Calculated properties

[r2SCAN+rVV10] γ-FeO(OH) (space group No. 36): incompressibility = 100 GPa; vs observed: FeO(OH) (goethite, Pnma): bulk modulus 140.3 GPa (298 K, fitted with K' = 4.6, diamond anvil cell XRD)
[r2SCAN+U] rutile FeO2: incompressibility = 148 GPa